Computed values

Within optB88-vdW//rev-vdW-DF2, the reaction Ru(cymene)(chd)* → Ru(chd)* + cymene* on Ru(0001) precovered with 5.7 NH per nm² (1.59 nm² cell, chd: 1,3-cyclohexadiene, cymene: p-cymene) (remark: the same calculation in rev-vdW-DF2 missed its lab check on clean surfaces' barriers; the path may rise further; any barrier to entering the layer is left out; only an estimate, as no saddle converged) is found to have a transition-state energy relative to the gas-phase reactant of -0.38 eV.